Simulation summary

[hybrid DFT (HSE06)] Zr2Pd9Ge (P4/mmm), neutral Zr(Pd) (site 4 of 4), 24-atom supercell: density of states within about 0.4 eV of the Fermi energy = 0.268 states/eV per atom
[hybrid DFT (HSE06)] Y5ScN6 (C2/m): average distance from Y to its 6 nearest neighbors = 2.421 angstrom